We ran r2SCAN meta-GGA on the (011) surface of Mg11Mn2O13 (space group Immm) and found that its surface energy σ is 1.29 J/m².

We ran r2SCAN meta-GGA on LiRuGe4 (space group I4/mcm, no. 140) and found that its formation energy per atom is -0.19 eV/atom.

When Cd5SeS4 (space group I-4m2) is calculated with r²SCAN+rVV10, the formation energy per atom is -0.77 eV/atom.

When HgCo15(CO3)16 (space group R-3, no. 148) is calculated with r²SCAN+U, the largest atomic magnetic moment is 2.65 μ_B, the μ0M is 0.05 T and the energy change from FM to the most stable non-FM ordering is -6 meV per magnetic atom.

When Rb2PtC2(10-10) surface (space group P-3m1, no. 164) is calculated with r²SCAN+rVV10, the E_vac − E_VBM is 1.65 eV.

We ran r²SCAN+rVV10 on NiTh4S3 (space group I4/mmm, no. 139) and found that its formation energy per atom is -1.68 eV/atom.

We ran r2SCAN meta-GGA on Re2Co21B6 (space group Fm-3m, no. 225) and found that its G-modulus is 113 GPa and its E is 297 GPa.

We ran r2SCAN meta-GGA on sarcopside iron(II) phosphate(101) surface and found that its surface energy σ is 0.68 J/m².

When the (001) surface of NaMgSb (space group P4/nmm) is calculated with r2SCAN meta-GGA, the surface energy σ is 0.25 J/m².

When ErHg2Pb (space group P4/mmm, no. 123) is calculated with r²SCAN+rVV10 (remark: 4f moments left out), the net magnetization is 0.00 μ_B/atom.

We ran r2SCAN meta-GGA on a neutral oxygen-site vacancy in Sc3Al5O12 (space group Ia-3d, no. 230) and found that its change in total supercell magnetisation on introducing a vacancy is 0.00 μ_B.

When PbOsO3 (space group Fd-3m, no. 227) is calculated with r²SCAN+rVV10, the cell volume per atom is 13.7 Å³/atom.